We ran DFT (r2SCAN) on YGe2 (space group Cmcm) and found that its average volume per atom is 21.5 A^3/atom.